First-principles data

- Pd₄Sr₂GeSb₃ in P4̄m2: r²SCAN average volume of strontium atoms by Bader partitioning 19.2 Å^3, average volume of palladium atoms by Bader partitioning 22.2 Å^3, average volume of germanium atoms by Bader partitioning 20.7 Å^3, average volume of antimony atoms by Bader partitioning 25.8 Å^3
- Sn₂AlZr₆ in P6̄2m: r²SCAN average volume of zirconium atoms by Bader partitioning 19.1 Å^3, average volume of aluminum atoms by Bader partitioning 24.7 Å^3, average volume of tin atoms by Bader partitioning 31.8 Å^3
- Zn₂Cu₄Mg₃ in C2/m: r²SCAN average volume of magnesium atoms by Bader partitioning 6.3 Å^3, average volume of copper atoms by Bader partitioning 18.8 Å^3, average volume of zinc atoms by Bader partitioning 18.5 Å^3
- SnY₆Si₂ in Immm: r²SCAN average volume of yttrium atoms by Bader partitioning 22.0 Å^3, average volume of tin atoms by Bader partitioning 46.0 Å^3, average volume of silicon atoms by Bader partitioning 30.2 Å^3
- GaAuZr in P6̄m2: r²SCAN average volume of zirconium atoms by Bader partitioning 14.7 Å^3, average volume of gold atoms by Bader partitioning 24.2 Å^3, average volume of gallium atoms by Bader partitioning 16.6 Å^3
- Ga₂Ru₂LaB in P4/mmm: r²SCAN average volume of lanthanum atoms by Bader partitioning 21.3 Å^3, average volume of ruthenium atoms by Bader partitioning 17.7 Å^3, average volume of gallium atoms by Bader partitioning 16.7 Å^3, average volume of boron atoms by Bader partitioning 9.0 Å^3
- IrK₂F₆ in P3̄m1: r²SCAN average volume of potassium atoms by Bader partitioning 18.3 Å^3, average volume of iridium atoms by Bader partitioning 12.0 Å^3, average volume of fluorine atoms by Bader partitioning 13.9 Å^3
- Pt₃IrNi₄ in C2/m: r²SCAN average volume of nickel atoms by Bader partitioning 9.8 Å^3, average volume of iridium atoms by Bader partitioning 15.9 Å^3, average volume of platinum atoms by Bader partitioning 16.3 Å^3